DFT results

[DFT-PBEsol] BaLuO2Cl in P4mm: static refractive index n(0) averaged over directions = 1.882, birefringence n∥ − n⊥ relative to the optic axis = -0.073
[DFT-PBEsol] La4Y2O9 in P3m1, trigonal: static refractive index n(0) averaged over directions = 2.188, birefringence n∥ − n⊥ relative to the optic axis = -0.030
[DFT-PBEsol] MgCd4S5 in I-4m2: static refractive index n(0) averaged over directions = 2.410
[DFT-PBEsol] NaYSSe in R3m, rhombohedral: static refractive index n(0) averaged over directions = 2.417, birefringence n∥ − n⊥ relative to the optic axis = -0.345
[DFT-PBEsol] GaN, ε_biax = +3% in the (11-20) plane: static refractive index n(0) averaged over directions = 2.498 [measured: unstrained GaN (wurtzite, P63mc): refractive index = 2.4 (at 555 nm, 300 K)]
[DFT-PBEsol] HgSbOSe in C2 (remark: doubtful): static refractive index n(0) averaged over directions = 3.591
[DFT-r2SCAN] MgV2O6 in C2/m, monoclinic, ε_biax = +1.6% in the (001) plane: static refractive index n(0) averaged over directions = 1.960
[r²SCAN+D3(BJ)-ATM] KAuSe2O8 in P-1, triclinic: static refractive index n(0) averaged over directions = 1.714
[DFT-PBEsol] YLuO3 in R32, rhombohedral: static refractive index n(0) averaged over directions = 2.070, birefringence n∥ − n⊥ relative to the optic axis = -0.062
[DFT-PBEsol] TaIrSn in F-43m: static refractive index n(0) averaged over directions = 4.293, birefringence n∥ − n⊥ relative to the optic axis = 0.000
[DFT-PBEsol] Al5PAs4 in I-4: static refractive index n(0) averaged over directions = 3.044
[DFT-PBEsol] SrZnOS in P63mc, hexagonal: static refractive index n(0) averaged over directions = 2.216, birefringence n∥ − n⊥ relative to the optic axis = -0.214
[DFT-PBEsol] LaSi2NbO8 in I-4, tetragonal: static refractive index n(0) averaged over directions = 2.255, birefringence n∥ − n⊥ relative to the optic axis = -0.045
[DFT-PBEsol] Ba2HgO3 in R-3m, rhombohedral: static refractive index n(0) averaged over directions = 2.021, birefringence n∥ − n⊥ relative to the optic axis = 0.204
[DFT-r2SCAN] MgN6 in Fddd: static refractive index n(0) averaged over directions = 1.506
[DFT-PBEsol] SiO2 in P6322, hexagonal, sheared by +2.25% between the [11-20] and [1-100] axes: static refractive index n(0) averaged over directions = 1.476 [measured: unstrained SiO2 (amorphous, fused quartz): refractive index = 1.46 (visible)]
[DFT-PBEsol] KYTe2 in R3m: static refractive index n(0) averaged over directions = 2.630
[DFT-PBEsol] Ba2SrTi3O9 in P3m1, trigonal: static refractive index n(0) averaged over directions = 2.468, birefringence n∥ − n⊥ relative to the optic axis = -0.068
[DFT-PBEsol] RbLiTe in P-6m2: static refractive index n(0) averaged over directions = 2.084, birefringence n∥ − n⊥ relative to the optic axis = -0.045
[DFT-PBEsol] InGa4P5 in I-4: static refractive index n(0) averaged over directions = 3.291
[DFT-PBEsol] NaGeP in P3m1: static refractive index n(0) averaged over directions = 3.288
[DFT-PBEsol] LiTaO2 in P63/mmc, hexagonal: static refractive index n(0) averaged over directions = 2.777
[DFT-PBEsol] Ba2SrSO6 in Fm-3m, cubic: static refractive index n(0) averaged over directions = 2.048, birefringence n∥ − n⊥ relative to the optic axis = 0.000
[DFT-PBEsol] CsScS2 in P63/mmc, hexagonal: static refractive index n(0) averaged over directions = 2.482, birefringence n∥ − n⊥ relative to the optic axis = -0.218
[DFT-PBEsol] Zn2InGa3O8 in R-3m, rhombohedral: static refractive index n(0) averaged over directions = 2.102, birefringence n∥ − n⊥ relative to the optic axis = 0.035
[SG4] RbNaNb2O6 in Pm, monoclinic: static refractive index n(0) averaged over directions = 2.309
[DFT-PBEsol] GaAlN2 in P4/mmm, tetragonal: static refractive index n(0) averaged over directions = 2.549, birefringence n∥ − n⊥ relative to the optic axis = 0.004
[DFT-PBEsol] AuAsO4 in I-4: static refractive index n(0) averaged over directions = 2.267, birefringence n∥ − n⊥ relative to the optic axis = -0.544
[DFT-PBEsol] Cs2CaMgAs2 in P-4m2: static refractive index n(0) averaged over directions = 2.622
[DFT-PBEsol] MgTe in F-43m, -0.8% biaxial strain in the (001) plane: static refractive index n(0) averaged over directions = 2.364, birefringence n∥ − n⊥ relative to the optic axis = 0.006
[DFT-PBEsol] NaNbO2 in R3m, rhombohedral: static refractive index n(0) averaged over directions = 2.814
[DFT-PBEsol] RbK3S2 in P-4m2: static refractive index n(0) averaged over directions = 1.788, birefringence n∥ − n⊥ relative to the optic axis = 0.001